Simulation summary

rhombohedral LaAlO3 (R-3c), F on O's site next to interstitial H, charge 0, atom: Al with 1 H at 1.80 Å, 5 O at 1.85 to 1.97 Å and 1 F at 2.41 Å, 1.8 Å from the defect by PBEsol ΔSCF on r2SCAN geometries (remark: such values missed their lab check, which had only other elements) → ΔE_B(Al 2p) relative to the perfect crystal 0.01 eV
zinc-blende InP (F-43m), pair made of an In-site vacancy and a Si dopant on an In site, charge -1, spin 1/2, about C1 symmetry, nucleus: P with 3 In at 2.55 to 2.56 Å, with the most spin by r2SCAN on HSE06 geometries (remark: the isotropic part lacks core polarization) → A_iso(³¹P) 406 MHz, anisotropic part of the ³¹P hyperfine tensor, (A∥ − a_iso)/2 221 MHz
AlOs (Pm-3m), suspended (100)-oriented film, 1.95 nm in thickness,, 13 atomic layers, both faces Al-terminated, 300 K, current along [010] by r²SCAN (remark: not checked against measurements) → G_ball/W (ΔE_F = -0.2 eV) 28.7 G₀/nm, G_ball/W (ΔE_F = -0.1 eV) 27.7 G₀/nm, G_ball/W (ΔE_F = +0.1 eV) 23.6 G₀/nm, G_ball/W (ΔE_F = +0.2 eV) 20.9 G₀/nm
the reaction Al(CH3)2Cl* → Al(CH3)2* + Cl* on Al-terminated Al3Ta(110) precovered with 3.6 N(CH3)2 per nm², 1.4 nm² cell by optB88-vdW//rev-vdW-DF2 (remark: the same calculation in rev-vdW-DF2 missed its lab check on clean surfaces' barriers; the layer rearranges into a higher form than its reference, and a lower one may exist; the clean surface's value is doubtful) → change in transition-state energy from the clean surface, with both energies relative to the gas 0.70 eV
RuSi (Pm-3m), in tension along [211], other stresses relaxed by GGA-PBEsol → σ_true at 1% tensile strain 2.41 GPa, σ_true at 2.5% tensile strain 6.11 GPa, σ_true at 5% tensile strain 11.5 GPa
interstitial F in amorphous In-Ga-Zn oxide (In:Ga:Zn = 1:3:2), mean over sites by r²SCAN (remark: a learned potential made the glass; not checked against measurements; a lower hop is often missed; one hop doesn't show how mobile it is) → lowest F hopping barrier, q = -1 1.08 eV
monoclinic HfO2 (P21/c), S on O's site next to Ti on Hf's site, charge +1, spin 1/2, on the O site with 3 Hf at a mean 2.08 Å, about C1 symmetry by DD-PBE0 on HSE06 geometries (remark: this charge is never the stable one) → net spin magnetization summed over all Hf sites 0.03 electrons, net spin magnetization summed over all O sites 0.46 electrons, net spin magnetization summed over all S sites 0.50 electrons, net spin magnetization summed over all Ti sites 0.01 electrons
Ga_Si near the SiO2/GaN polar-face interfaces, 2.0 Å into the amorphous SiO2 from interface 1, the Ga face, (0001), of GaN against SiO2, at a site bonded to 4 O by r²SCAN (remark: one site in one model; shallow levels aren't counted) → preferred charge state in the p-type limit (Fermi level at the GaN VBM) 0.00 e, stable charge state for the Fermi level at the GaN conduction band minimum -1 e
W/Rh(110) (single adatom) by transition-state theory on PBEsol (remark: the same calculation in r2SCAN+rVV10 missed its lab check on barriers; the adatom is metastable, as it's lower once it enters or rearranges the surface) → surface exchange rate per path for the adatom at 25 °C 43000 s⁻¹, surface exchange rate per path for the adatom at 100 °C 1.5e+06 s⁻¹, surface exchange rate per path for the adatom at 250 °C 8.4e+07 s⁻¹, surface exchange rate per path for the adatom at 400 °C 7.9e+08 s⁻¹
gas-phase dissociative ionization e⁻ + Co(CO)2(NO)(PMe3) → Co(CO)2(PMe3)⁺ + NO + 2 e⁻ by B2GP-PLYP-D3(BJ)//ωB97X-D3(BJ) (remark: not checked against measurements) → thermochemical reaction threshold ΔE(0 K) 7.87 eV
CHF3 on OH/H-terminated Ge(100)-(2×1), one of each per dimer, with the OH groups all on one side of the dimer row, coverage 0.78 per nm², intact by r2SCAN+rVV10 (remark: not checked against measurements) → adsorbate binding energy E_b (more negative = stronger binding) -0.39 eV
C-type Sc2O3, pair made of a Zr dopant on a Sc site and an Al dopant on a Sc site, charge +1, on the Sc site with 6 O at 2.12 Å and the Sc site with 6 O at 2.08 to 2.16 Å, atom: Al with 6 O at 1.94 to 2.01 Å, part of the defect by r2SCAN ΔSCF (remark: such values missed their lab check, which had only other elements) → Al 2p XPS chemical shift vs. Al on the Sc site (q = 0) 0.24 eV, initial-state Al 2p binding-energy shift with respect to the Al_Sc defect with charge 0 0.24 eV, final-state relaxation contribution to the Al 2p BE shift (reference: Al on the Sc sublattice at charge 0) 0.00 eV
polar orthorhombic Pca21 phase of HfO2 with selenium on 6.25% of the anion sites, stress-free, Hf32O60Se4 cell, single domain, axis 1 the long one and 3 along the polarization as counted from fluorite by HSE (remark: not checked against measurements) → piezoelectric coefficient d33 -3.9 pm/V, piezoelectric coefficient d31 -3.1 pm/V, piezoelectric coefficient d32 0.9 pm/V, piezoelectric coefficient d15 -1.6 pm/V, piezoelectric coefficient d24 5.4 pm/V, d33,f of a substrate-clamped film along the c axis -4.51 pm/V
(CH3)2NNH2 on acac-precovered Mo(110) (2.3 acac/nm²), 1.75 nm² cell, acac: acetylacetonate by rev-vdW-DF2 (remark: this method missed its lab check on clean surfaces; the layer has a lower arrangement that the search missed; the clean surface's cell may differ in width) → adsorption energy penalty vs. the clean surface (positive = weaker binding) 0.58 eV
bare Ta(110), surface Ta atom (bonded to 10 Ta, and to O of the adsorbate; 0.1 Å above the adsorbate-free surface's top heavy atom; one of 4 alike) beside reacted H2O2 (split into 2 × OH (on Ta)), coverage 0.81 per nm² by r2SCAN on r2SCAN+rVV10 geometries (remark: other products may be lower) → initial-state Bader charge of Ta (no core hole) 0.10 e, Q_Bader of Ta (final state, incl. core-hole charge) -0.58 e, initial-state Ta 4f7/2 CLS range over like atoms (max − min) 0.18 eV
MgO (Fm-3m), pair made of a Li dopant on a Mg site and a Li dopant on a Mg site, in its lowest form at each charge by HSE (remark: the pair may not be bound; not checked against measurements) → Ω_rel for q = -2 with E_F at the valence-band maximum 2.4 Å^3, relaxation volume in charge state -2 with the Fermi level at the conduction band minimum -18.3 Å^3, (dE_f/dε_∥)_min over orientations, (001) biaxial strain, tension positive, q = -2, E_F = E_VBM -37 meV/%, upper bound over defect orientations of the formation energy change per unit tensile biaxial strain in the (001) plane, charge -2, Fermi level at VBM -32 meV/%, lowest slope of formation energy vs. tensile strain among defect orientations, uniaxial stress along [110], charge -2, Fermi level at the valence band maximum -18 meV/%, maximum strain derivative of the defect formation energy over orientations, uniaxial tension along [110], charge state -2, Fermi level at the VBM -15 meV/%